Computed values

Compound; Space group; Functional; Calculated energy gap [eV]
In₈P₇As; Fmm2, no. 42; WC; 0.4